First-principles data

rVV10 predicts that CaScTiPt2 (I-4m2) has a calculated band gap of 0.00 eV.